{"compound": "TiHfPb2O6", "space_group": "Amm2, orthorhombic", "method": "DFT-PBE", "remark": "doubtful", "effective mass of electrons [m₀]": 0.70}